Computed values

We ran PBE+rVV10L on CSi (space group P63/mmc) (remark: doubtful: it includes the strain energy of another functional's geometry) and found that its formation energy is 0.48 eV/atom. Experiment gives CSi (β, cubic, F-43m) a formation enthalpy of -65.3 kJ/mol, or -0.338 eV/atom (298 K).

When SiO2 (space group P1) is calculated with GGA-PBEsol, the formation energy is -2.82 eV/atom. In experiments on SiO2 (alpha, P3121), the formation enthalpy is -910.94 kJ/mol (298 K).

We ran rev-vdW-DF2 on Pt6Se5STe6 (space group P31m) (remark: doubtful: it includes the strain energy of another functional's geometry) and found that its formation energy is -0.30 eV/atom.

We ran PET-MAD-S 1.6+D3(BJ) (machine-learned potential) on GeN8Si4Zr (space group Pm) and found that its formation energy is -1.12 eV/atom.

When Mn3Fe2RuAs3 (space group Amm2) is calculated with SevenNet-l3i5 (machine-learned potential), the formation energy is -0.25 eV/atom.

When ScCu2InO4 (space group C2/m) is calculated with LDA, the formation energy is -2.01 eV/atom.

We ran LDA on β-As2Ni (remark: doubtful: it includes the strain energy of another functional's geometry) and found that its formation energy is -0.26 eV/atom.

We ran GGA-PBEsol on NbWO4 (space group Cmmm) and found that its formation energy is -2.26 eV/atom.

When a sheet of GaSe is calculated with PET-OMat-S (machine-learned potential), the formation energy is -0.58 eV/atom.

We ran GGA-PBE on CdFe4GeO8 (space group F-43m) and found that its formation energy is -1.19 eV/atom.

When SnGeTe2 (space group Cm) is calculated with rev-vdW-DF2 (remark: doubtful: it includes the strain energy of another functional's geometry), the formation energy is -0.19 eV/atom.

When C3GeSi4 (space group P-43m) is calculated with GGA-PBEsol, the formation energy is 0.19 eV/atom.

We ran GGA-PBE on Al6HfNb (space group C2/m) and found that its formation energy is -0.41 eV/atom.

When AlCHfNb (space group P-3m1) is calculated with r²SCAN (remark: doubtful: it includes the strain energy of another functional's geometry), the formation energy is -0.70 eV/atom.

When beta-Ge3N4 (space group P63/m) is calculated with GGA-PBEsol (remark: doubtful), the formation energy is -0.21 eV/atom. In experiments on Ge3N4 (phase not stated), the formation enthalpy is -15.1 kcal/mol (298 K).

We ran PET-OMAD-S (machine-learned potential) on AlGaS3 (space group Cm) and found that its formation energy is -0.85 eV/atom.

When O6Sr2TiZr (space group Fm-3m) is calculated with WC, the formation energy is -3.28 eV/atom.

We ran GGA-PBEsol on Be2S6SeTeZn6 (space group Pm) and found that its formation energy is -0.71 eV/atom.

When GeHfTe4 (space group Cmc21) is calculated with vdW-DF-cx (remark: doubtful: it includes the strain energy of another functional's geometry), the formation energy is -0.47 eV/atom.

When CNNb2 (space group R-3m) is calculated with MACE-MPA-0 (machine-learned potential), the formation energy is -0.78 eV/atom.

When RbTlCl3 (space group Fm-3m) is calculated with PBEsol+D3 (remark: doubtful: it includes the strain energy of another functional's geometry), the formation energy is -1.56 eV/atom.

We ran GGA-PBE on GaInO6Sc2 (space group Cm) and found that its formation energy is -2.53 eV/atom.

When ThRhAl (space group P-62m) is calculated with LDA (remark: doubtful: it includes the strain energy of another functional's geometry), the formation energy is -0.87 eV/atom.

When NbO10V3 (space group Amm2) is calculated with WC, the formation energy is -2.42 eV/atom.

We ran r²SCAN on Be2CdZnSe4 (space group Cm) and found that its formation energy is -0.82 eV/atom.

We ran LDA on ClCs (space group Pm-3m) and found that its formation energy is -2.17 eV/atom. As measured, it has a formation enthalpy of -2.27 eV/atom (298 K).

When Ag3Cu3Sn2 (space group Pm) is calculated with PBE+rVV10L (remark: doubtful: it includes the strain energy of another functional's geometry), the formation energy is 0.02 eV/atom.

We ran GGA-PBE on CsRb3Ga4S8 (space group C2) and found that its formation energy is -1.05 eV/atom.

We ran GGA-PBE on C7Mo6W (space group P-6m2) (remark: doubtful: it includes the strain energy of another functional's geometry) and found that its formation energy is -0.20 eV/atom.

When Al5Cu2Ni3 (space group C2/m) is calculated with GGA-PBE, the formation energy is -0.46 eV/atom.

When BCo2 (space group I4/mcm) is calculated with PET-OMat-S (machine-learned potential), the formation energy is -0.26 eV/atom.

We ran vdW-DF-C09 on YAl3N4 (space group Cm) and found that its formation energy is -1.58 eV/atom.